When the (131) surface of Zr2CdIn3 (Cmmm) is calculated with r²SCAN (remark: on (131), N next to In and Zr, H to Zr), the r²SCAN co-adsorption energy of adjacent NH$_{3}$ fragments is -1.27 eV.
We ran r²SCAN on the (010) facet of SrBiO$_{2}$(NO$_{3}$) (No. 8) (remark: perhaps lowered by a distortion) and found that its surface energy is 1.67 J m-2.
We ran r2SCANh on Ag$_{8}$ZnAl$_{7}$O$_{16}$ (No. 164) and found that its ρ is 6.44 g/cm³ and its ΔE vs. competing phases is 31 meV per atom.
We ran HSE06 on Hg$_{7}$In$_{32}$CrSe$_{24}$ (No. 1) and found that its calculated band gap E$_{g}$ is 0.00 eV.
We ran LDA on an O interstitial defect (O$_\text{i}$) in Mn5Si3-type Zr$_{5}$Si$_{3}$ and found that its binding energy for single-O insertion is 6.32 eV, its volume occupied by a single inserted O atom is -4.0 Å³ and its net spin moment change of the simulation cell after inserting one oxygen atom is 0.00 Bohr magnetons.
We ran r²SCAN on orthorhombic La2CoO4 (Cmce) and found that its bulk modulus is 137 GPa.
When AuSi$_{15}$C$_{16}$ (No. 217) is calculated with r²SCAN, the magnetic moment per atom is 0.00 μB/atom.
When BiInO$_{4}$ (No. 13) is calculated with r2SCANh, the ΔE$_{f}$ is -1.27 eV atom⁻¹.
We ran RPBE on Zr$_{6}$ON$_{2}$ (No. 58) and found that its E$_{ads}$(H) from RPBE is -1.17 eV.
We ran r²SCAN on UZr$_{4}$N$_{5}$ (No. 87) and found that its calculated band gap E$_{g}$ is 0.00 eV.
We ran the study of adsorption in HSE06 (starting from r2SCAN+rVV10's structures) on the (11$\bar{2}$0) wurtzite MgTe surface (No. 186) and found that its CO adsorption energy (HSE06) is -0.36 eV.
We ran DD-r2SCANH with spin-orbit coupling on Cu$_{2}$CdGeS$_{4}$ (No. 121) and found that its calculated band gap E$_{g}$ is 1.57 eV. As measured, Cu2CdGeS4 (wurtz-stannite, Pmn21) has a band gap of 2.0 eV (300 K, average or recommended value).
We ran a search for hops corrected in HSE06 (with a learned potential, which alone relaxed some or all structures) on Cs$_{3}$LaV$_{2}$O$_{8}$ (No. 164) and found that its E$_{m}$ (Cu_i, lowest-barrier path, HSE06) is 0.873 eV.
We ran r2SCAN+rVV10 on Ag24FeP7Te32 (P1) and found that its mean atomic volume is 28.9 Å³ per atom.
We ran r2SCAN+rVV10 on Lu$_{6}$Al$_{2}$C (No. 225) and found that its bulk modulus is 72 GPa.
We ran HSE06 on MgInGaO$_{4}$ (No. 160) and found that its mean atomic volume is 11.6 Å³ per atom.